First-principles data

Compound, Space group, System, Theory, Remark, Result
gaseous Nb(NtBu)(OH)3, -, name: (tert-butylimido)trihydroxoniobium, G0W0@ωB97X-D3(BJ)//ωB97X-D3(BJ), not checked against measurements, "ionization energy of occupied level 7, counted from the highest, degenerate levels grouped 12.9 eV; ionization energy of occupied level 8, counted from the highest, degenerate levels grouped 13.3 eV; ionization energy of occupied level 9, counted from the highest, degenerate levels grouped 14.1 eV; ionization energy of occupied level 10, counted from the highest, degenerate levels grouped 15.4 eV; ionization energy of occupied level 11, counted from the highest, degenerate levels grouped 15.5 eV; ionization energy of occupied level 12, counted from the highest, degenerate levels grouped 16.5 eV"
cubic RhAl (rhodium aluminide), Pm-3m, "copper impurity atoms dissolved, chemical potentials bounded by the elemental phases or spontaneous vacancy formation, competing compounds not considered", PBEsol on r²SCAN geometries, the same calculation in r2SCAN missed its lab check; this route is in doubt, "equilibrium activation energy for diffusion by the Rh vacancy mechanism, relative to its most stable site (Rh-rich limit) 8.12 eV; equilibrium activation energy Q for diffusion via Rh vacancies in the Al-rich limit, measured from its lowest-energy site 3.39 eV"
InGaZnO4, P2/m, "Mg on Zn's site next to W on In's site, Ga and Zn ordered in rows, charge +2, spin 1/2, on the In site with 6 O at a mean 2.19 Å, about C1 symmetry", PBEsol on HSE06 geometries, sensitive to the k-mesh, total net spin on gallium atoms 0.01 electrons; total net spin on indium atoms 0.07 electrons; total net spin on magnesium atoms 0.00 electrons; total net spin on oxygen atoms 0.26 electrons; total net spin on tungsten atoms 0.65 electrons; total net spin on zinc atoms 0.01 electrons
amorphous ZrF4, -, "ligand transfer F* + TiCl4 → Cl* + TiFCl3, which hands Cl to a top Zr atom (originally bonded to 6 F), 1.39 nm² supercell", RPBE//r²SCAN+rVV10, not checked against measurements; one site of one small amorphous model, "E_ads of the reactant prior to reaction (more negative = stronger binding) 0.50 eV; reaction energy from the separated reactants to the separated products 0.10 eV; energy of the adsorbed products relative to the separated reactants, before desorption 0.78 eV; energy of the desorbed gaseous product relative to its adsorbed state -0.68 eV"
cation-codoped polar orthorhombic HfO2 containing Sc (3.12% of cation sites) and P (3.12% of cation sites), -, "at zero stress, single quasirandom Hf30ScPO64 supercell without domain walls, tensor axes: 1 long axis, 3 along P (P = 0 in fluorite)", HSE, not checked against measurements, "piezoelectric coefficient d33 -1.2 pm/V; piezoelectric coefficient d31 -5.6 pm/V; piezoelectric coefficient d32 -1.9 pm/V; piezoelectric coefficient d15 -4.4 pm/V; piezoelectric coefficient d24 5.5 pm/V; d33,f with in-plane substrate clamping, along c -3.26 pm/V"
cubic Sc2O3, Ia-3, "interstitial H, net spin 0 μB at charge +1 and 1 μB at charge 0", HISS, one charge is never the lowest (negative U); such values missed their lab check, E_abs for electron photoemission to the conduction band from q = 0 (vertical) 6.24 eV; classical (Franck-Condon) emission energy for radiative hole capture at charge 0 0.42 eV
one S atom filling a single Si vacancy 0.7 Å beneath the Si/Ti-terminated (210) facet of TiSi, -, in the b < c < a setting, rev-vdW-DF2, this method missed its lab check on pure metals, "incorporation energy of S in place of Si (vs. gaseous H2S less H2 for S, crystalline Si for the removed atom) -0.70 eV; energy of the impurity at this site relative to the same kind of site 5.0 Å deep (negative means more stable here) -0.67 eV"
dissociation of adsorbed Ni(CH2CHCH2)2 into adsorbed Ni(CH2CHCH2) and CH2CHCH2 on Ni/Si-terminated NiSi(010) (lattice parameters b < a < c), -, -, RPBE//rev-vdW-DF2, -, energy barrier for the surface reaction from the adsorbed initial state 0.28 eV; apparent activation energy relative to the gas-phase reactant -1.41 eV
clean RuAl(110), -, "ordered monolayer of the carboxylic acid C12H25NO2 (R-COOH → RCOO* + ½ H2, R = 11-aminoundecyl), 5.32 molecules/nm², 2 per cell", r²SCAN+rVV10 on rev-vdW-DF2 geometries, not checked against measurements; r2SCAN+rVV10's magnetism here may be an artefact, "average reaction energy per adsorbate (uncoated surface and gas as reference, negative = favourable) -2.44 eV; WF of the uncoated surface 4.81 eV"
Sb-site-doped InSb (F-43m) with 4.5×10²⁰ N atoms per cm³ (3.12% of that sublattice), -, "ordered neutral dopants, r2SCAN+rVV10 lattice parameters of the pristine host, spin-orbit coupling neglected", HSE06 on r²SCAN geometries, this method missed its lab check; the doped cell's gap is inverted; the doped cell is a semimetal, "calculated bandgap shift upon doping, measured between the host-like band edges -0.514 eV"
reaction CH3NH* → CH2NH* + H* on Al-terminated D023-ZrAl3(110), -, -, rev-vdW-DF2, this method missed its lab check, energy barrier for the surface reaction from the adsorbed initial state 2.05 eV
GaN (gallium nitride), -, "sulfur–manganese defect pair (S_N–Mn_Ga), charge +1, spin 2, about Cs symmetry, nucleus: Ga with 4 N at 1.92 to 1.97 Å, 2.87 Å from the atom with the most spin, mean of 2 alike", DD-PBE0 on HSE06 geometries, -, ⁶⁹Ga nuclear quadrupole coupling eQV_zz/h -11.9 MHz; integrated spin magnetization in the atom's Voronoi volume 0.008 electrons
CuAu-I ordered InGaAs2, P-4m2, "chromium at the gallium position (Cr_Ga), ordered alloy, lowest-energy configuration for each charge state", HSE, not checked against measurements, acceptor level (0/-1) above Ev 0.37 eV; pressure derivative of the (0/-1) level position above the valence-band maximum 15 meV/GPa; pressure coefficient of EC − ε(0/-1) 88 meV/GPa
Mo(acac)3(ads) on Mo(110) at a precoverage of 11.4 Si nm⁻², -, "1.75 nm² cell, acac: acetylacetonate", RPBE//rev-vdW-DF2, the same calculation in rev-vdW-DF2 missed its lab check on clean surfaces, "adsorption energy, with more negative values meaning stronger binding 1.00 eV"
amorphous indium-gallium oxide (3:1 In:Ga), -, "Ga atom (neighbours O at 1.89, 1.90, 1.92, 2.10 and 2.19 Å; H at 1.88 Å; nearest metal Ga at 3.03 Å; 1.88 Å from the defect) at an O vacancy holding one H (charge -1; as H on metal; the missing O was bonded to 3 In and 1 Ga; nearest metals In at 1.9 Å, In at 2.0 Å, Ga at 2.1 Å, In at 2.7 Å and Ga at 3.7 Å)", r²SCAN, "such values missed their lab check; a learned potential made the glass; it may ionize in a larger cell; metals trap two of the electrons, and in HSE06 such forms are almost never as stable as charge +1", ⁷¹Ga C_Q 13.5 MHz; EFG asymmetry parameter η 0.71
reaction Ir(CO)2* → Ir(CO)* + CO* on Si-terminated IrSi(011) (axes b < a < c) precovered with 15.3 Si per nm², -, supercell area of 1.57 nm², harmonic transition-state theory on RPBE//rev-vdW-DF2, "the surface itself rearranges; the layer rearranges into a lower form than its reference; an adsorbed state may be short-lived; the barrier may be too high, as the path starts above the reactants' lowest state; the layer is metastable", "log10(k1/s⁻¹), forward step, T = 200 °C 2.0; log10(k1/s⁻¹), forward step, T = 300 °C 3.8; log10(k1/s⁻¹), forward step, T = 400 °C 5.1; log10 of the reverse reaction rate per site in s⁻¹ at unit coverages and 300 °C 11.4"